Relaxed structures from a DFT study of Al(CH3)3 adsorbed on Rh(111) precovered with 1.3 acac per nm²

They can include metastable forms and reference structures, such as a clean host or a free molecule. Learned potentials proposed many of the starting structures, and made any amorphous part.

A slab (AlC13H23O4Rh100), relaxed in rev-vdW-DF2 with the first 50 atoms held:
141
Lattice="13.4753 0 0 -6.7377 11.67 0 0 0 25" pbc="T T F"
Rh 0 1.556 6
Rh 2.695 1.556 6
Rh 5.39 1.556 6
Rh 8.085 1.556 6
Rh 10.78 1.556 6
Rh -1.347 3.89 6
Rh 1.348 3.89 6
Rh 4.043 3.89 6
Rh 6.738 3.89 6
Rh 9.433 3.89 6
Rh -2.695 6.224 6
Rh 0 6.224 6
Rh 2.695 6.224 6
Rh 5.39 6.224 6
Rh 8.085 6.224 6
Rh -4.043 8.558 6
Rh -1.347 8.558 6
Rh 1.348 8.558 6
Rh 4.043 8.558 6
Rh 6.738 8.558 6
Rh -5.39 10.892 6
Rh -2.695 10.892 6
Rh 0 10.892 6
Rh 2.695 10.892 6
Rh 5.39 10.892 6
Rh 1.348 0.778 8.2
Rh 4.043 0.778 8.2
Rh 6.738 0.778 8.2
Rh 9.433 0.778 8.2
Rh 12.128 0.778 8.2
Rh 0 3.112 8.2
Rh 2.695 3.112 8.2
Rh 5.39 3.112 8.2
Rh 8.085 3.112 8.2
Rh 10.78 3.112 8.2
Rh -1.347 5.446 8.2
Rh 1.348 5.446 8.2
Rh 4.043 5.446 8.2
Rh 6.738 5.446 8.2
Rh 9.433 5.446 8.2
Rh -2.695 7.78 8.2
Rh 0 7.78 8.2
Rh 2.695 7.78 8.2
Rh 5.39 7.78 8.2
Rh 8.085 7.78 8.2
Rh -4.043 10.114 8.2
Rh -1.347 10.114 8.2
Rh 1.348 10.114 8.2
Rh 4.043 10.114 8.2
Rh 6.738 10.114 8.2
Rh 5.382 0.005 10.34
Rh 6.74 2.358 10.342
Rh -1.352 6.997 10.349
Rh 4.039 7 10.35
Rh -2.702 9.34 10.349
Rh 0.005 9.341 10.35
Rh 5.386 9.331 10.349
Rh 2.688 0.013 10.369
Rh 8.093 0.007 10.352
Rh 10.796 0.007 10.414
Rh 1.353 2.328 10.365
Rh 4.032 2.342 10.404
Rh 9.436 2.342 10.375
Rh 12.114 2.32 10.373
Rh 0.002 4.657 10.359
Rh 2.703 4.657 10.372
Rh 5.378 4.67 10.397
Rh 8.099 4.668 10.433
Rh 10.779 4.662 10.359
Rh 1.322 6.983 10.398
Rh 6.739 6.987 10.351
Rh 9.428 6.975 10.408
Rh 2.71 9.33 10.367
Rh 8.067 9.328 10.366
Rh 6.719 11.656 10.376
Rh 5.427 1.537 12.516
Rh -0.005 1.573 12.508
Rh 8.052 1.55 12.512
Rh -1.328 3.885 12.547
Rh 1.349 3.892 12.508
Rh 6.729 3.877 12.534
Rh 2.659 6.242 12.516
Rh 5.366 6.2 12.512
Rh -2.677 6.305 12.546
Rh -4.004 8.602 12.5
Rh -1.329 8.618 12.512
Rh 1.341 8.579 12.524
Rh -5.373 10.884 12.501
Rh -2.684 10.903 12.521
Rh -0.002 10.904 12.52
Rh 2.659 10.896 12.517
Rh 10.78 1.562 12.602
Rh -0.024 6.245 12.611
Rh 8.09 6.251 12.615
Rh 6.792 8.547 12.581
Rh 4.016 8.587 12.606
Rh 5.392 10.877 12.607
Rh 2.633 1.526 12.741
Rh 9.443 3.893 12.704
Rh 4.029 3.943 12.763
O -1.469 5.933 14.261
C 5.686 7.958 14.403
Al 4.213 2.187 14.528
C -1.688 4.579 14.49
O 10.527 1.882 14.607
C 10.328 4.29 14.644
O 7.771 6.782 14.589
H 5.265 6.941 14.572
C 7.144 7.961 14.645
C 4.722 9.057 14.645
O 5.138 10.322 14.565
H 0.886 1.131 14.688
C 1.978 1.31 14.785
C 9.799 2.966 14.812
H 3.273 5.428 14.764
C 3.841 4.482 14.851
H 9.74 5.111 15.08
H 7.957 1.913 15.198
H 0.307 4.207 15.222
H 2.393 0.426 15.296
H 4.809 4.701 15.329
H -4.627 9.118 15.257
H 2.034 2.184 15.462
C -0.735 3.986 15.505
C 7.791 8.988 15.541
H 2.79 9.542 15.471
H 7.269 9.951 15.499
C 8.534 2.759 15.607
H -0.876 2.9 15.579
H 7.907 3.663 15.616
H 3.224 3.902 15.571
H 3.205 7.803 15.576
C 3.606 8.824 15.64
C 4.856 1.725 16.324
H 5.13 0.659 16.355
H -0.931 4.442 16.493
H 5.756 2.307 16.574
H 8.812 2.5 16.644
H 7.767 8.606 16.578
H 4.003 8.985 16.659
H 4.104 1.909 17.108

A slab (AlC13H23O4Rh100), relaxed in rev-vdW-DF2 with the first 50 atoms held:
141
Lattice="13.4753 0 0 -6.7377 11.67 0 0 0 25" pbc="T T F"
Rh 0 1.556 6
Rh 2.695 1.556 6
Rh 5.39 1.556 6
Rh 8.085 1.556 6
Rh 10.78 1.556 6
Rh -1.347 3.89 6
Rh 1.348 3.89 6
Rh 4.043 3.89 6
Rh 6.738 3.89 6
Rh 9.433 3.89 6
Rh -2.695 6.224 6
Rh 0 6.224 6
Rh 2.695 6.224 6
Rh 5.39 6.224 6
Rh 8.085 6.224 6
Rh -4.043 8.558 6
Rh -1.347 8.558 6
Rh 1.348 8.558 6
Rh 4.043 8.558 6
Rh 6.738 8.558 6
Rh -5.39 10.892 6
Rh -2.695 10.892 6
Rh 0 10.892 6
Rh 2.695 10.892 6
Rh 5.39 10.892 6
Rh 1.348 0.778 8.2
Rh 4.043 0.778 8.2
Rh 6.738 0.778 8.2
Rh 9.433 0.778 8.2
Rh 12.128 0.778 8.2
Rh 0 3.112 8.2
Rh 2.695 3.112 8.2
Rh 5.39 3.112 8.2
Rh 8.085 3.112 8.2
Rh 10.78 3.112 8.2
Rh -1.347 5.446 8.2
Rh 1.348 5.446 8.2
Rh 4.043 5.446 8.2
Rh 6.738 5.446 8.2
Rh 9.433 5.446 8.2
Rh -2.695 7.78 8.2
Rh 0 7.78 8.2
Rh 2.695 7.78 8.2
Rh 5.39 7.78 8.2
Rh 8.085 7.78 8.2
Rh -4.043 10.114 8.2
Rh -1.347 10.114 8.2
Rh 1.348 10.114 8.2
Rh 4.043 10.114 8.2
Rh 6.738 10.114 8.2
Rh 6.737 2.348 10.338
Rh -1.355 6.995 10.344
Rh 4.041 7 10.347
Rh 2.699 0.017 10.372
Rh 8.08 0.006 10.352
Rh 10.787 0.013 10.388
Rh 1.353 2.34 10.357
Rh 4.038 2.343 10.401
Rh 9.433 2.341 10.369
Rh 12.115 2.318 10.37
Rh 0 4.66 10.357
Rh 2.706 4.66 10.371
Rh 5.386 4.664 10.379
Rh 8.098 4.664 10.426
Rh 10.779 4.66 10.356
Rh 1.319 6.985 10.4
Rh 6.746 6.999 10.376
Rh 9.423 6.971 10.393
Rh -2.702 9.334 10.353
Rh -0.004 9.34 10.351
Rh 2.699 9.338 10.353
Rh 5.412 9.321 10.385
Rh 8.087 9.329 10.352
Rh -6.717 11.656 10.385
Rh -1.387 11.655 10.389
Rh 8.059 1.542 12.512
Rh -0.019 1.577 12.508
Rh 5.435 1.551 12.517
Rh 1.347 3.922 12.5
Rh 6.73 3.879 12.526
Rh 5.367 6.243 12.503
Rh -2.673 6.292 12.529
Rh 2.676 6.251 12.518
Rh -4.032 8.551 12.511
Rh -1.315 8.604 12.503
Rh 1.358 8.586 12.528
Rh 4.031 8.569 12.524
Rh -5.385 10.937 12.54
Rh -0.001 10.897 12.529
Rh 2.684 10.881 12.522
Rh 5.387 10.884 12.518
Rh 10.779 1.547 12.604
Rh -1.326 3.885 12.553
Rh -0.024 6.249 12.61
Rh 8.083 6.226 12.595
Rh -2.704 10.903 12.616
Rh 2.626 1.601 12.695
Rh 9.444 3.88 12.697
Rh 6.74 8.57 12.725
Rh 4.05 3.954 12.752
O -1.492 5.941 14.262
O -4.114 10.516 14.255
Al 4.187 2.165 14.525
C -1.702 4.585 14.494
C -4.333 9.164 14.481
H 0.828 1.401 14.615
O 10.541 1.876 14.613
C 10.317 4.282 14.637
O 7.769 6.497 14.628
C 1.916 1.601 14.74
C 7.68 8.911 14.652
C 9.799 2.954 14.807
H 3.468 5.42 14.807
C 3.982 4.445 14.859
C 7.105 7.616 14.855
H 9.712 5.093 15.064
H 7.137 9.749 15.109
H 7.964 1.885 15.186
H -2.331 8.761 15.192
H 2.287 0.751 15.335
H 1.94 2.537 15.325
H 0.284 4.262 15.264
H 4.982 4.598 15.292
H 5.182 6.742 15.293
C -0.756 4.018 15.529
C -3.375 8.565 15.485
C 8.529 2.741 15.592
H -0.876 2.93 15.61
H 7.894 3.639 15.588
H 3.37 3.893 15.603
H -3.521 7.481 15.567
C 5.864 7.498 15.701
H 5.331 8.454 15.779
H 4.964 0.521 16.308
C 4.808 1.611 16.303
H 5.769 2.088 16.55
H -0.98 4.477 16.51
H -3.552 9.029 16.473
H 8.8 2.494 16.634
H 6.164 7.168 16.712
H 4.089 1.86 17.099

A slab (AlC13H23O4Rh100), relaxed in rev-vdW-DF2 with the first 50 atoms held:
141
Lattice="13.4753 0 0 -6.7377 11.67 0 0 0 25" pbc="T T F"
Rh 0 1.556 6
Rh 2.695 1.556 6
Rh 5.39 1.556 6
Rh 8.085 1.556 6
Rh 10.78 1.556 6
Rh -1.347 3.89 6
Rh 1.348 3.89 6
Rh 4.043 3.89 6
Rh 6.738 3.89 6
Rh 9.433 3.89 6
Rh -2.695 6.224 6
Rh 0 6.224 6
Rh 2.695 6.224 6
Rh 5.39 6.224 6
Rh 8.085 6.224 6
Rh -4.043 8.558 6
Rh -1.347 8.558 6
Rh 1.348 8.558 6
Rh 4.043 8.558 6
Rh 6.738 8.558 6
Rh -5.39 10.892 6
Rh -2.695 10.892 6
Rh 0 10.892 6
Rh 2.695 10.892 6
Rh 5.39 10.892 6
Rh 1.348 0.778 8.2
Rh 4.043 0.778 8.2
Rh 6.738 0.778 8.2
Rh 9.433 0.778 8.2
Rh 12.128 0.778 8.2
Rh 0 3.112 8.2
Rh 2.695 3.112 8.2
Rh 5.39 3.112 8.2
Rh 8.085 3.112 8.2
Rh 10.78 3.112 8.2
Rh -1.347 5.446 8.2
Rh 1.348 5.446 8.2
Rh 4.043 5.446 8.2
Rh 6.738 5.446 8.2
Rh 9.433 5.446 8.2
Rh -2.695 7.78 8.2
Rh 0 7.78 8.2
Rh 2.695 7.78 8.2
Rh 5.39 7.78 8.2
Rh 8.085 7.78 8.2
Rh -4.043 10.114 8.2
Rh -1.347 10.114 8.2
Rh 1.348 10.114 8.2
Rh 4.043 10.114 8.2
Rh 6.738 10.114 8.2
Rh 5.393 0 10.343
Rh 4.044 2.347 10.343
Rh -1.348 7.001 10.346
Rh 0.005 0.014 10.373
Rh 8.091 0.01 10.373
Rh -1.336 2.324 10.364
Rh 1.351 2.346 10.371
Rh 6.746 2.337 10.403
Rh 9.425 2.331 10.364
Rh 0.003 4.664 10.354
Rh 2.684 4.657 10.397
Rh 5.399 4.673 10.418
Rh 8.077 4.657 10.372
Rh 10.776 4.658 10.355
Rh -4.023 6.979 10.398
Rh 1.336 6.989 10.384
Rh 4.041 6.997 10.372
Rh 6.726 6.984 10.368
Rh -2.697 9.34 10.351
Rh 0.009 9.346 10.356
Rh 2.719 9.321 10.38
Rh 5.396 9.329 10.355
Rh 8.082 9.326 10.351
Rh -4.07 11.661 10.394
Rh 4.062 11.653 10.376
Rh 5.348 1.528 12.524
Rh 2.725 1.564 12.513
Rh 10.78 1.582 12.5
Rh -1.368 3.892 12.539
Rh 4.037 3.879 12.533
Rh 9.435 3.895 12.508
Rh 2.67 6.237 12.513
Rh 8.124 6.239 12.519
Rh -0.004 6.31 12.544
Rh 6.763 8.54 12.541
Rh -4.02 8.575 12.515
Rh -1.349 8.618 12.516
Rh 1.345 8.586 12.522
Rh -2.705 10.899 12.53
Rh -0.01 10.894 12.527
Rh 2.69 10.877 12.502
Rh 5.394 10.959 12.542
Rh 0.002 1.602 12.572
Rh -2.672 6.248 12.613
Rh 5.382 6.237 12.596
Rh -5.398 10.888 12.601
Rh 8.14 1.521 12.734
Rh 1.341 3.913 12.718
Rh 6.758 3.932 12.729
Rh 4.049 8.58 12.711
O 6.632 10.58 14.241
O -1.226 5.938 14.256
Al 6.572 2.216 14.526
C -1.024 4.578 14.483
C 6.4 9.233 14.487
O 0.209 1.874 14.591
O 5.051 6.566 14.606
C 4.935 8.977 14.643
H 9.876 1.084 14.674
C 0.431 4.274 14.656
H 7.566 5.397 14.707
C 8.785 1.261 14.775
C 0.943 2.945 14.825
C 7.046 4.428 14.824
C 4.358 7.675 14.809
H 1.004 5.077 15.137
H 4.381 9.813 15.091
H 2.762 1.857 15.222
H 10.448 4.236 15.21
H 2.484 6.694 15.206
H -5.088 8.828 15.239
H 8.361 0.366 15.258
H 6.106 4.64 15.355
H 8.731 2.113 15.479
H 7.736 3.862 15.484
C -1.99 3.999 15.495
C 7.339 8.644 15.517
C 2.197 2.711 15.631
H 11.61 2.91 15.566
C 3.097 7.51 15.621
H 7.171 7.564 15.617
H 2.495 8.428 15.645
H 2.843 3.6 15.654
C 5.919 1.746 16.317
H 5.677 0.673 16.358
H 5 2.304 16.548
H -1.79 4.45 16.485
H 7.148 9.128 16.493
H 1.903 2.449 16.663
H 3.377 7.231 16.652
H 6.656 1.964 17.105

A slab (AlC13H23O4Rh100), relaxed in rev-vdW-DF2 with the first 50 atoms held:
141
Lattice="13.4753 0 0 -6.7377 11.67 0 0 0 25" pbc="T T F"
Rh 0 1.556 6
Rh 2.695 1.556 6
Rh 5.39 1.556 6
Rh 8.085 1.556 6
Rh 10.78 1.556 6
Rh -1.347 3.89 6
Rh 1.348 3.89 6
Rh 4.043 3.89 6
Rh 6.738 3.89 6
Rh 9.433 3.89 6
Rh -2.695 6.224 6
Rh 0 6.224 6
Rh 2.695 6.224 6
Rh 5.39 6.224 6
Rh 8.085 6.224 6
Rh -4.043 8.558 6
Rh -1.347 8.558 6
Rh 1.348 8.558 6
Rh 4.043 8.558 6
Rh 6.738 8.558 6
Rh -5.39 10.892 6
Rh -2.695 10.892 6
Rh 0 10.892 6
Rh 2.695 10.892 6
Rh 5.39 10.892 6
Rh 1.348 0.778 8.2
Rh 4.043 0.778 8.2
Rh 6.738 0.778 8.2
Rh 9.433 0.778 8.2
Rh 12.128 0.778 8.2
Rh 0 3.112 8.2
Rh 2.695 3.112 8.2
Rh 5.39 3.112 8.2
Rh 8.085 3.112 8.2
Rh 10.78 3.112 8.2
Rh -1.347 5.446 8.2
Rh 1.348 5.446 8.2
Rh 4.043 5.446 8.2
Rh 6.738 5.446 8.2
Rh 9.433 5.446 8.2
Rh -2.695 7.78 8.2
Rh 0 7.78 8.2
Rh 2.695 7.78 8.2
Rh 5.39 7.78 8.2
Rh 8.085 7.78 8.2
Rh -4.043 10.114 8.2
Rh -1.347 10.114 8.2
Rh 1.348 10.114 8.2
Rh 4.043 10.114 8.2
Rh 6.738 10.114 8.2
Rh 4.044 2.339 10.337
Rh 1.35 7.005 10.344
Rh 4.042 7.005 10.346
Rh -4.039 11.66 10.345
Rh 0.005 0.012 10.372
Rh -1.333 2.333 10.362
Rh 1.34 2.338 10.405
Rh 6.734 2.343 10.352
Rh 9.43 2.332 10.355
Rh -2.693 4.663 10.356
Rh 0.009 4.682 10.42
Rh 2.675 4.657 10.38
Rh 5.382 4.689 10.39
Rh 8.079 4.696 10.389
Rh -1.347 7 10.351
Rh 6.742 7.008 10.357
Rh 9.424 7.003 10.37
Rh -5.37 9.332 10.369
Rh -2.688 9.319 10.415
Rh 0.004 9.336 10.355
Rh 2.723 9.342 10.409
Rh 5.4 9.343 10.35
Rh -1.325 11.655 10.386
Rh 1.346 11.661 10.371
Rh 4.029 11.661 10.376
Rh 2.736 1.529 12.514
Rh 5.378 1.562 12.523
Rh 8.067 1.585 12.51
Rh 10.752 1.577 12.514
Rh -1.381 3.883 12.518
Rh 4.037 3.858 12.526
Rh 6.722 3.883 12.527
Rh 9.416 3.879 12.525
Rh -2.723 6.179 12.498
Rh 2.671 6.202 12.495
Rh 5.326 6.182 12.547
Rh 1.355 8.551 12.533
Rh 6.735 8.583 12.549
Rh -5.396 10.902 12.521
Rh -2.697 10.91 12.521
Rh 5.392 10.884 12.496
Rh -0.029 6.25 12.579
Rh -1.403 8.523 12.551
Rh 4.055 8.521 12.586
Rh -4.064 8.58 12.595
Rh 2.705 10.885 12.595
Rh -0.071 1.518 12.736
Rh 8.067 6.229 12.71
Rh -0.002 10.894 12.702
Rh 1.328 3.927 12.756
O 5.049 7.41 14.267
O -0.45 7.684 14.28
Al 1.509 2.153 14.531
C 6.322 7.919 14.495
C 0.612 8.552 14.497
O -4.199 8.231 14.609
C 0.132 9.96 14.649
O 2.315 10.994 14.608
H 11.679 1.183 14.705
C 7.324 6.818 14.658
C -0.704 1.349 14.799
H 0.599 5.267 14.846
C 8.73 7.051 14.828
C 1.013 11.081 14.818
C 1.242 4.375 14.885
H 6.921 5.906 15.12
H -0.866 10.05 15.1
H 7.742 1.535 15.201
H -2.877 6.046 15.21
H 2.049 7.077 15.185
H 5.566 9.795 15.245
H 13.173 0.471 15.329
H 2.229 4.658 15.28
H -0.642 2.237 15.459
C 1.633 8.047 15.493
C 6.332 9.048 15.504
H 7.321 9.525 15.542
C 7.3 0.611 15.613
H 6.207 0.71 15.628
H 9.147 5.071 15.627
C 9.574 6.082 15.618
H 2.459 8.765 15.588
H 0.735 3.766 15.668
H 2.417 0.447 16.199
C 2.262 1.537 16.237
H 3.245 2.005 16.401
H 1.144 7.921 16.478
H 6.093 8.64 16.505
H 7.669 0.498 16.648
H 9.648 6.455 16.655
H 1.624 1.765 17.106

A slab (AlC13H23O4Rh100), relaxed in rev-vdW-DF2 with the first 50 atoms held:
141
Lattice="13.4753 0 0 -6.7377 11.67 0 0 0 25" pbc="T T F"
Rh 0 1.556 6
Rh 2.695 1.556 6
Rh 5.39 1.556 6
Rh 8.085 1.556 6
Rh 10.78 1.556 6
Rh -1.347 3.89 6
Rh 1.348 3.89 6
Rh 4.043 3.89 6
Rh 6.738 3.89 6
Rh 9.433 3.89 6
Rh -2.695 6.224 6
Rh 0 6.224 6
Rh 2.695 6.224 6
Rh 5.39 6.224 6
Rh 8.085 6.224 6
Rh -4.043 8.558 6
Rh -1.347 8.558 6
Rh 1.348 8.558 6
Rh 4.043 8.558 6
Rh 6.738 8.558 6
Rh -5.39 10.892 6
Rh -2.695 10.892 6
Rh 0 10.892 6
Rh 2.695 10.892 6
Rh 5.39 10.892 6
Rh 1.348 0.778 8.2
Rh 4.043 0.778 8.2
Rh 6.738 0.778 8.2
Rh 9.433 0.778 8.2
Rh 12.128 0.778 8.2
Rh 0 3.112 8.2
Rh 2.695 3.112 8.2
Rh 5.39 3.112 8.2
Rh 8.085 3.112 8.2
Rh 10.78 3.112 8.2
Rh -1.347 5.446 8.2
Rh 1.348 5.446 8.2
Rh 4.043 5.446 8.2
Rh 6.738 5.446 8.2
Rh 9.433 5.446 8.2
Rh -2.695 7.78 8.2
Rh 0 7.78 8.2
Rh 2.695 7.78 8.2
Rh 5.39 7.78 8.2
Rh 8.085 7.78 8.2
Rh -4.043 10.114 8.2
Rh -1.347 10.114 8.2
Rh 1.348 10.114 8.2
Rh 4.043 10.114 8.2
Rh 6.738 10.114 8.2
Rh 1.345 2.334 10.348
Rh 4.047 2.339 10.349
Rh -4.039 11.667 10.343
Rh 8.083 0.003 10.356
Rh 10.788 0.005 10.377
Rh 6.743 2.34 10.354
Rh 9.437 2.338 10.369
Rh 12.113 2.322 10.357
Rh -0.005 4.664 10.351
Rh 2.695 4.674 10.354
Rh 5.404 4.677 10.358
Rh 8.109 4.672 10.434
Rh 10.78 4.663 10.357
Rh -1.358 6.995 10.353
Rh 1.316 6.988 10.398
Rh 4.043 7.002 10.354
Rh 6.754 7.003 10.383
Rh 9.424 6.975 10.417
Rh -5.381 9.325 10.356
Rh -2.702 9.327 10.361
Rh -0.006 9.336 10.354
Rh 2.7 9.334 10.353
Rh 5.413 9.319 10.38
Rh -6.721 11.652 10.381
Rh -1.375 11.658 10.397
Rh 8.057 1.537 12.518
Rh 0.016 1.579 12.506
Rh 2.71 1.618 12.508
Rh 5.393 1.578 12.525
Rh -1.312 3.873 12.533
Rh 1.372 3.9 12.514
Rh 4.052 3.905 12.528
Rh 6.72 3.881 12.537
Rh 2.685 6.229 12.525
Rh 5.362 6.215 12.518
Rh -2.681 6.288 12.548
Rh -1.32 8.599 12.512
Rh 1.356 8.575 12.53
Rh 4.03 8.565 12.517
Rh -0.003 10.896 12.529
Rh 2.684 10.874 12.522
Rh 5.394 10.886 12.508
Rh -5.378 10.988 12.538
Rh 10.803 1.528 12.562
Rh -0.016 6.237 12.609
Rh -4.037 8.571 12.563
Rh -2.705 10.921 12.603
Rh 9.451 3.86 12.661
Rh 8.075 6.218 12.663
Rh 6.756 8.566 12.692
O -4.154 10.656 14.241
O -1.523 5.872 14.272
C -1.692 4.519 14.502
C -4.405 9.316 14.513
O 10.696 1.77 14.584
C 10.339 4.144 14.605
C 7.596 9.096 14.634
C 9.896 2.79 14.797
C 6.949 7.832 14.788
O 7.696 6.696 14.855
H 9.707 4.923 15.044
H 5.026 6.862 14.98
H 7.037 9.979 14.972
H 8.124 1.598 15.051
H 4.965 8.656 15.104
H 0.316 4.255 15.247
H -2.407 8.993 15.235
C 5.551 7.758 15.358
C 8.621 2.468 15.522
H -0.774 2.856 15.534
C -0.712 3.951 15.501
C -3.439 8.726 15.512
H 7.926 3.312 15.566
H -3.524 7.636 15.559
H 5.982 4.412 15.782
H -0.957 4.352 16.502
H 5.592 7.671 16.456
H -3.652 9.141 16.513
H 8.877 2.164 16.553
C 6.231 4.778 16.796
Al 7.764 6.056 16.8
H -3.052 5.926 17.039
H 9.769 4.28 17.216
H 5.313 5.251 17.186
H 7.46 8.702 17.334
H 6.416 3.889 17.422
C 9.546 5.345 17.369
C 7.549 7.744 17.871
H 9.492 5.493 18.465
H 6.668 7.677 18.534
H 8.427 7.841 18.533

A slab (AlC13H23O4Rh100), relaxed in rev-vdW-DF2 with the first 50 atoms held:
141
Lattice="13.4753 0 0 -6.7377 11.67 0 0 0 30" pbc="T T F"
Rh 0 1.556 6
Rh 2.695 1.556 6
Rh 5.39 1.556 6
Rh 8.085 1.556 6
Rh 10.78 1.556 6
Rh -1.347 3.89 6
Rh 1.348 3.89 6
Rh 4.043 3.89 6
Rh 6.738 3.89 6
Rh 9.433 3.89 6
Rh -2.695 6.224 6
Rh 0 6.224 6
Rh 2.695 6.224 6
Rh 5.39 6.224 6
Rh 8.085 6.224 6
Rh -4.043 8.558 6
Rh -1.347 8.558 6
Rh 1.348 8.558 6
Rh 4.043 8.558 6
Rh 6.738 8.558 6
Rh -5.39 10.892 6
Rh -2.695 10.892 6
Rh 0 10.892 6
Rh 2.695 10.892 6
Rh 5.39 10.892 6
Rh 1.348 0.778 8.2
Rh 4.043 0.778 8.2
Rh 6.738 0.778 8.2
Rh 9.433 0.778 8.2
Rh 12.128 0.778 8.2
Rh 0 3.112 8.2
Rh 2.695 3.112 8.2
Rh 5.39 3.112 8.2
Rh 8.085 3.112 8.2
Rh 10.78 3.112 8.2
Rh -1.347 5.446 8.2
Rh 1.348 5.446 8.2
Rh 4.043 5.446 8.2
Rh 6.738 5.446 8.2
Rh 9.433 5.446 8.2
Rh -2.695 7.78 8.2
Rh 0 7.78 8.2
Rh 2.695 7.78 8.2
Rh 5.39 7.78 8.2
Rh 8.085 7.78 8.2
Rh -4.043 10.114 8.2
Rh -1.347 10.114 8.2
Rh 1.348 10.114 8.2
Rh 4.043 10.114 8.2
Rh 6.738 10.114 8.2
Rh -1.353 6.995 10.348
Rh -4.042 11.666 10.349
Rh 8.085 0.003 10.356
Rh 10.789 0.01 10.39
Rh 1.342 2.333 10.352
Rh 4.044 2.338 10.35
Rh 6.742 2.338 10.352
Rh 9.436 2.34 10.371
Rh 12.11 2.32 10.368
Rh -0.005 4.662 10.354
Rh 2.693 4.674 10.355
Rh 5.401 4.676 10.357
Rh 8.108 4.667 10.422
Rh 10.782 4.661 10.359
Rh 1.317 6.988 10.399
Rh 4.042 7.004 10.356
Rh 6.751 7.003 10.379
Rh 9.429 6.974 10.397
Rh -2.7 9.328 10.355
Rh -0.002 9.338 10.353
Rh 2.702 9.337 10.355
Rh 5.413 9.32 10.391
Rh 8.088 9.327 10.358
Rh -6.722 11.653 10.39
Rh -1.376 11.657 10.399
Rh 8.057 1.543 12.515
Rh 0.011 1.577 12.516
Rh 2.706 1.614 12.513
Rh 5.39 1.577 12.525
Rh -1.316 3.876 12.546
Rh 1.372 3.898 12.516
Rh 4.05 3.904 12.527
Rh 6.717 3.88 12.527
Rh 2.687 6.23 12.529
Rh 5.357 6.218 12.519
Rh -2.668 6.295 12.537
Rh -4.028 8.569 12.534
Rh -1.314 8.605 12.507
Rh 1.361 8.579 12.531
Rh 4.033 8.561 12.529
Rh -0.001 10.9 12.531
Rh 2.685 10.878 12.527
Rh 5.396 10.887 12.524
Rh 10.788 1.545 12.603
Rh -0.01 6.238 12.613
Rh 8.092 6.226 12.584
Rh -2.711 10.919 12.607
Rh -5.385 10.974 12.558
Rh 9.448 3.878 12.69
Rh 6.743 8.566 12.725
O -1.468 5.916 14.266
O -4.174 10.592 14.261
C -1.685 4.563 14.496
C -4.364 9.235 14.495
O 10.519 1.861 14.607
C 10.331 4.269 14.632
O 7.894 6.517 14.611
C 7.658 8.917 14.663
C 9.796 2.949 14.811
C 7.149 7.587 14.834
H 9.733 5.088 15.056
H 7.072 9.724 15.124
H 7.936 1.92 15.191
H 0.309 4.185 15.236
H 5.326 6.499 15.221
H -2.35 8.9 15.206
C -0.734 3.965 15.508
C -3.386 8.661 15.495
C 8.527 2.755 15.602
H -0.872 2.878 15.576
H 7.916 3.667 15.622
C 5.896 7.346 15.637
H -3.494 7.571 15.565
H 5.252 8.233 15.675
H -0.937 4.414 16.498
H -3.581 9.108 16.488
H 8.802 2.486 16.637
H 6.195 7.071 16.664
H 9.876 5.989 17.542
H 10.271 4.341 18.094
C 9.988 5.349 18.433
H 8.981 5.27 18.878
H -1.583 8.588 19.528
Al -2.227 6.127 19.728
H -3.311 8.487 19.887
H -0.634 4.099 20.027
C -2.333 8.045 20.129
C -0.863 5.013 20.595
H 0.079 5.56 20.755
H -2.106 8.275 21.182
H -1.204 4.689 21.593
